Computed values

| compound | system | method | remark | transition-state Bader charge of the reacting Cu atom [e] | transition-state Bader charge of the reacting C atom [e] | transition-state Bader charge of the reacting H atom [e] |
|---|---|---|---|---|---|---|
| bare Cu(111) slab | reaction Ru(EtCp)2 → C14H17Ru* + H* (by C-H scission; Ru(EtCp)2 = bis(ethylcyclopentadienyl)ruthenium) at a full inhibitor layer of trichloro(propyl)silane (bound by Si(nPr)Cl3 → SiC3H7Cl2* + Cl*; 2.0 per nm²), less one molecule per cell,, 1.48 nm² cell | r2SCAN+rVV10 | an unconfirmed saddle; the inhibitors move aside, over an unknown barrier | 0.20 | -0.32 | -0.10 |